Within PBEsol ΔSCF on r2SCAN+rVV10 geometries, a Cl atom (bonded to Mo; one of 2 alike) of intact adsorbed MoOCl4 on OH-terminated m-ZrO2(-111) (4.5 bridging OH nm⁻²) (at a coverage of 0.75/nm²) (remark: not checked against measurements; a bond of the surface opens) is found to have a core-level Cl 2p3/2 binding-energy shift (relative to Cl bonded to Mo in gaseous MoOCl4) of -2.88 eV. Within optB88-vdW//rev-vdW-DF2, the reaction ZrCpCl3* + Al(CH3)2* → ZrCpCl2* + Al(CH3)2Cl* on Al-terminated D023-ZrAl3(110) (remark: this method puts whole depositions too far uphill) is found to have a reaction energy (each species adsorbed separately) of -0.52 eV. Within RPBE//rev-vdW-DF2, HCO(a) → CH(a) + O(a) on the Rh(100) facet (remark: not checked against measurements) is found to have a reaction energy (each species adsorbed separately) of -0.12 eV. Within HSE, the complex formed by Zn replacing Al and Ga replacing Al in α-Al2O3 in R-3c (charge +1, spin 1, about C1 symmetry, nucleus: Al with 6 O at 1.83 to 1.99 Å, 1.89 Å from the atom with the most spin) (remark: HSE06, which gave the structure, may spread the hole too far) is found to have a quadrupole coupling eQVzz/h of ²⁷Al of -2.60 MHz, a field-gradient asymmetry η of 0.20, a net spin on the atom (in its Voronoi cell) of -0.007 electrons, a net s spin on the atom (in its PAW sphere) of -0.003 electrons, a net p spin on the atom (in its PAW sphere) of -0.004 electrons and a net d spin on the atom (in its PAW sphere) of -0.001 electrons.